{"compound": "β-Si3N4", "space_group": "P63/m", "system": "Al on Si's site next to a vacancy of N, charge +2, on the N site with 3 Si at 1.73 Å, atom: N with 2 Si at 1.72 Å and 1 Al at 1.76 Å, 1.8 Å from the defect", "method": "r²SCAN", "net Bader charge on N in the ground state [e]": -2.32, "shift in the QTAIM atomic charge of N from its value in the defect-free crystal [e]": -0.01}
{"compound": "α-quartz SiO₂", "space_group": "P3₂21, No. 154", "system": "lithium at an interstitial site next to nitrogen replacing oxygen (Liᵢ–N_O), charge 0, atom: N with 2 Si at 1.63 Å and 1 Li at 1.93 Å, part of the defect", "method": "r²SCAN", "net Bader charge on N in the ground state [e]": -2.26}
{"compound": "AlN(101̄0) (clean surface)", "system": "surface N atom (bonded to H and 3 Al; level with the adsorbate-free surface's top heavy atom) beside reacted HCOOH (split into CHO2 (on Al) and H (on N)), coverage 1.08 per nm²", "method": "r2SCAN on r2SCAN+rVV10 geometries", "remark": "other products may be lower", "N Bader charge (ground state) [e]": -2.04, "QTAIM charge of N in the presence of the core hole, including the hole's charge [e]": -1.61}
{"compound": "GaN(101̄0) (clean surface)", "system": "N atom (bonded to 2 H and C, and to Ga of the surface; donating an H bond to N) of intact adsorbed aniline, coverage 1.01 per nm²", "method": "r2SCAN on r2SCAN+rVV10 geometries", "N Bader charge (ground state) [e]": -1.30, "QTAIM charge of N in the presence of the core hole, including the hole's charge [e]": -1.32, "extra electrons in the adsorbate's Bader volumes with the core hole relative to the ground state (overestimate of charge transfer)": 0.25}
{"compound": "bare monoclinic HfO2(-111)", "system": "N atom (bonded to 2 H and N, and to Hf of the surface) of intact adsorbed N2H4, coverage 0.76 per nm²", "method": "r2SCAN on r2SCAN+rVV10 geometries", "N Bader charge (ground state) [e]": -0.88, "QTAIM charge of N in the presence of the core hole, including the hole's charge [e]": -0.98, "extra electrons in the adsorbate's Bader volumes with the core hole relative to the ground state (overestimate of charge transfer)": 0.22}
{"compound": "pristine p(2×2)-reconstructed Si(100) with buckled dimers", "system": "N atom (bonded to 2 C and Hf, and to Si of the surface; one of 2 alike) of intact adsorbed HfCp(NMe2)3, coverage 0.85 per nm²", "method": "r2SCAN on r2SCAN+rVV10 geometries", "remark": "partly dissociated, with a bond stretched by over 18%", "N Bader charge (ground state) [e]": -1.46, "QTAIM charge of N in the presence of the core hole, including the hole's charge [e]": -1.32, "extra electrons in the adsorbate's Bader volumes with the core hole relative to the ground state (overestimate of charge transfer)": 0.22, "spread of initial-state N 1s binding-energy shifts over like sites (maximum minus minimum) [eV]": 0.05}
{"compound": "TiN(100) (clean surface)", "system": "surface N atom (bonded to 5 Ti, and to Ga of the adsorbate; level with the adsorbate-free surface's top heavy atom) beside intact adsorbed GaMe3, coverage 0.86 per nm²", "method": "r2SCAN on r2SCAN+rVV10 geometries", "N Bader charge (ground state) [e]": -1.80, "QTAIM charge of N in the presence of the core hole, including the hole's charge [e]": -1.50}